Calculated properties

- SbSe2, sheet: HSE06 WF 5.47 eV
- AlGaSc (P-6m2, no. 187), hafnium replacing scandium (HfSc), site fraction 1/12: HSE06 (remark: doubtful) energy of substitution 0.52 eV
- Ti2SbS (R3m, no. 160), neutral oxygen at an interstitial site (O_i), 52-atom host supercell: r2SCAN+D3(BJ)-ATM DOS within ~0.4 eV of EF 0.648 states/eV per atom
- Al2Rh3Fe (P4/mmm, no. 123): HSE06 (remark: doubtful: it includes the strain energy of another functional's geometry) ΔEf -1.09 eV per atom
- YBaSe2F (P4/mmm, no. 123), neutral oxygen at an interstitial site (O_i), 30-atom host supercell: r2SCAN computed widest DOS gap near the Fermi level EF 2.178 eV, computed energy gap between occupied and unoccupied states 2.178 eV
- Mn2CoB2 (Cmmm), Ni substituting for Mn, 8.33% Ni: r2SCAN DOS within ~0.4 eV of EF 0.440 states/eV per atom, DOS spin polarization near EF -3.21 %, total spin moment per cell 35.21 μB, maximum spin magnetic moment on a single atom 2.624 μB
- (110) Bi2FeF8 surface (C2/m, no. 12), 11.5 Å thick: r2SCAN maximum spin magnetic moment on a single atom 3.537 μB
- WNb11 (Immm, no. 71), neutral vacancy on the niobium sublattice (VNb) (site 5 of 5), 36-atom host supercell: r2SCAN DOS within ~0.4 eV of EF 1.220 states/eV per atom
- Cu3Sn (P63/mmc): SOGGA DOS within ~0.4 eV of EF 0.262 states/eV per atom
- NaH3O2 (Pbca, no. 61): HISS computed bandgap energy 7.26 eV
- digallium pentatelluride (C2/m, no. 12), sheet, 2-layer slab: r2SCAN+D4 EA 4.15 eV
- (101) CuNb2 surface (I4/mcm, no. 140), 5.7 Å thick: HSE06 WF 4.00 eV
- In2CuAgTe4 (I-42m, no. 121), cadmium replacing silver (CdAg), site fraction 1/4: r2SCAN a 6.430 Å, lattice parameter c 12.62 Å, doped-site bond distance d_avg, averaged over the 4 nearest neighbours 2.853 Å, lattice volume change on a per-atom basis 1.549 %
- AgCu3Pt6W2 (I4mm, no. 107): LDA DOS within ~0.4 eV of EF 0.642 states/eV per atom
- LaAuAsH (P3m1), (11-20) surface, 8.7 Å film: r2SCAN (remark: doubtful: it includes the strain energy of another functional's geometry) surface formation energy 0.73 J m⁻²
- AgAlTe2 (I-42d), Y substituting for Ag, 1 in 10: r2SCAN (remark: doubtful) total spin moment per cell 1.75 μB, maximum spin magnetic moment on a single atom 0.463 μB